Computed values

Compound; Symmetry; Case; Method; Remark; Result
orthorhombic Ag2TiOF4; #62; -; r²SCAN+rVV10 with independent particles and HSE06's gap, where absorption reaches 1 per μm; -; E(α = 1 μm⁻¹) 3.95 eV
Li2TiS3; Fddd; gap: G0W0, wavelength: 589, thickness: 500; r²SCAN+rVV10 with independent particles and G0W0's gap, where absorption reaches 1 per μm; 0.32 eV above the gap; E(α = 1 μm⁻¹) 2.04 eV
hexagonal LiZnAs; #186; gap: HSE06, wavelength: 1550, thickness: 500; r²SCAN with independent particles and HSE06's gap, where absorption reaches 1 per μm; -; E(α = 1 μm⁻¹) 1.44 eV
SrP; P-62m; -; r²SCAN+rVV10 with independent particles and HSE06's gap, where absorption reaches 1 per μm; by direct transitions alone, 0.75 eV above the indirect gap; E(α = 1 μm⁻¹) 1.90 eV
triclinic NaSbBr2F2; #2; gap: HSE06, wavelength: 589, thickness: 500; r²SCAN with independent particles and HSE06's gap, where absorption reaches 1 per μm; by direct transitions alone, 0.12 eV above the indirect gap; E(α = 1 μm⁻¹) 4.19 eV
wurtzite ZnO; #186; -; r²SCAN with independent particles and HSE06's gap, where absorption reaches 1 per μm; -; E(α = 1 μm⁻¹) 2.55 eV
K2PoI6; Fm-3m; -; r²SCAN+rVV10 with independent particles and r²SCAN+rVV10's gap, where absorption reaches 1 per μm; by direct transitions alone, 0.38 eV above the indirect gap; E(α = 1 μm⁻¹) 2.00 eV
monoclinic Ba2(O2)F2; #12; -; an independent-particle absorption spectrum (r²SCAN, shifted to HSE06's gap); -; "E(α = 1 μm⁻¹) 5.52 eV; high-frequency dielectric constant ε∞ in the independent-particle approximation 2.77; Abbe value 57.3; difference in optical absorption threshold between polarizations 0.18 eV; theoretical offset of the absorption edge above Eg 1.04 eV"
monoclinic CsRbBr6; #4; -; r²SCAN with independent particles and HSE06's gap, where absorption reaches 1 per μm; -; E(α = 1 μm⁻¹) 3.08 eV
AgMgF5; P21/m; -; r²SCAN with independent particles and HSE06's gap, where absorption reaches 1 per μm; by direct transitions alone, 0.06 eV above the indirect gap; E(α = 1 μm⁻¹) 3.56 eV
orthorhombic Na2PtSe2; #36; -; r²SCAN+rVV10 with independent particles and r²SCAN+rVV10's gap, where absorption reaches 1 per μm; by direct transitions alone, 0.60 eV above the indirect gap; E(α = 1 μm⁻¹) 1.74 eV
trigonal LaAgCdP2; #156; gap: HSE06, wavelength: 589, thickness: 500; r²SCAN+rVV10 with independent particles and HSE06's gap, where absorption reaches 1 per μm; by direct transitions alone, 0.50 eV above the indirect gap; E(α = 1 μm⁻¹) 1.65 eV
rhombohedral Ba3Pb5S8; #160; gap: own, wavelength: 589, thickness: 500; r²SCAN+rVV10 with independent particles and r²SCAN+rVV10's gap, where absorption reaches 1 per μm; -; E(α = 1 μm⁻¹) 1.86 eV
trigonal KAu3Te2; #164; -; r²SCAN+rVV10 with independent particles and HSE06's gap, where absorption reaches 1 per μm; by direct transitions alone, 0.70 eV above the indirect gap; E(α = 1 μm⁻¹) 1.97 eV
orthorhombic AgMoO2(AsO4); #62; -; r²SCAN with independent particles and HSE06's gap, where absorption reaches 1 per μm; by direct transitions alone, 0.22 eV above the indirect gap; E(α = 1 μm⁻¹) 3.39 eV
hexagonal CsK4LiSb2; #194; -; r²SCAN+rVV10 with independent particles and HSE06's gap, where absorption reaches 1 per μm; -; E(α = 1 μm⁻¹) 1.41 eV